DFT results

Compound; Theory; Remark; Result
tetragonal yttrium disilicide (001)/titanium dioxide (112) (I4_1/amd) stack; r2SCAN+rVV10 with HSE06 band edges; this method failed a lab check: a barrier's change between two metals on one substrate; "electron barrier 0.181 eV; hole barrier 3.41 eV"
Fm-3m Pt(111) on Pnma YAlO3(110), fit 3; r2SCAN+rVV10 with HSE06 band edges; this method failed a lab check: a barrier's change between two metals on one substrate; "electron barrier 4.12 eV; hole barrier 3.23 eV"
AlAs1−xSbx (x = 0.75)/HgxZn1−xTe (x = 0.25) on GaAs0.125Sb0.875(110); HSE06+SOC; this method failed a lab check: barrier for electrons; electron barrier from the first layer into the second -0.193 eV
cubic barium fluoride (111)/paraelectric barium aluminate (0001) interface; r2SCAN+rVV10 with HSE06 band edges; -; "valence offset (film less substrate) -1.99 eV; conduction offset (film less substrate) 1.21 eV"